Computed values

Within r²SCAN shifted to the HSE06 gap, LaSc(BO$_3$)$_2$ in R$\bar{3}$ is found to have a photon energy hν at the 1 per micron onset of direct absorption of 6.66 eV, a calculated offset of the absorption onset above the band gap of 0.00 eV, a photon energy hν at the 10 per micron onset of direct absorption of 6.81 eV, a direct-transition absorption coefficient α(589 nm) of 0.00 per μm and an ideal solar conversion efficiency of a 0.5 micron thick PV cell without phonon-assisted absorption of 0.0 %. Rb$_3$NaMnCl$_6$ in R$\bar{3}$m was studied in r²SCAN+U+rVV10 shifted to the HSE06 gap, where its photon energy hν at the 1 per micron onset of direct absorption equals 5.53 eV, its calculated offset of the absorption onset above the band gap equals 0.65 eV, its photon energy hν at the 10 per micron onset of direct absorption equals 6.63 eV, its direct-transition absorption coefficient α(589 nm) equals 0.00 per μm and its ideal solar conversion efficiency of a 0.5 micron thick PV cell without phonon-assisted absorption equals 0.0 %.